## B2 TiRu [Pm-3m], dilute Pb solute
DFT-r2SCAN results
Pb solution enthalpy: 0.93 eV
heat of solution of lead at its solubility limit: 0.93 eV
change in supercell volume due to one Pb atom: 7.1 Å^3
binding energy between a vacancy and a solute Pb atom: 0.20 eV